Computed values

the gas-phase reaction TiCl3(SMe) → TiCl3 + SMe was studied in ωB97M(2)//PBE0-D3(BJ) (remark: not checked against measurements), where its bond dissociation enthalpy (BDE) at 298 K equals 268.6 kJ/mol.
the gas-phase reaction LaEt3 → LaEt2 + Et was studied in CCSD(T)//PBE0-D3(BJ) (remark: not checked against measurements), where its bond dissociation enthalpy (BDE) at 298 K equals 259.1 kJ/mol.
the gas-phase reaction XeF2 → XeF + F was studied in ωB97M-V//PBE0-D3(BJ) (remark: not checked against measurements), where its bond dissociation enthalpy (BDE) at 298 K equals 233.0 kJ/mol, its ΔG_rxn at 298 K and 1 bar equals 188 kJ/mol, its ΔG_rxn at 500 K and 1 bar equals 157 kJ/mol and its ΔG_rxn at 700 K and 1 bar equals 127 kJ/mol.
Within r2SCAN-D4//PBE0-D3(BJ), the gas-phase reaction HfCl4 → HfCl3 + Cl (remark: not checked against measurements) is found to have a bond dissociation enthalpy (BDE) at 298 K of 505.4 kJ/mol.
the gas-phase reaction Si(NMe2)3(NEt2) → Si(NMe2)3 + NEt2 was studied in ωB97M-V//PBE0-D3(BJ) (remark: not checked against measurements), where its bond dissociation enthalpy (BDE) at 298 K equals 418.6 kJ/mol, its ΔG_rxn at 298 K and 1 bar equals 351 kJ/mol, its ΔG_rxn at 500 K and 1 bar equals 305 kJ/mol and its ΔG_rxn at 700 K and 1 bar equals 260 kJ/mol.
Within PBE0-D3(BJ), the gas-phase reaction TeCl(OMe) → TeCl + OMe (remark: not checked against measurements; spin-orbit coupling is treated only roughly) is found to have a bond dissociation enthalpy (BDE) at 298 K of 203.5 kJ/mol and an entropy of reaction at 298 K and 1 bar of 143 J/(mol K).
Within ωB97M-V//PBE0-D3(BJ), the gas-phase reaction MoOF4 → MoOF3 + F is found to have a bond dissociation enthalpy (BDE) at 298 K of 416.6 kJ/mol, a ΔG_rxn at 298 K and 1 bar of 365 kJ/mol, a ΔG_rxn at 500 K and 1 bar of 331 kJ/mol and a ΔG_rxn at 700 K and 1 bar of 297 kJ/mol.
Within CCSD(T)//PBE0-D3(BJ), the gas-phase reaction Ru(C6H6)(chd) → Ru(chd) + C6H6 (chd: 1,3-cyclohexadiene) (remark: not checked against measurements) is found to have a bond dissociation enthalpy (BDE) at 298 K of 331.3 kJ/mol.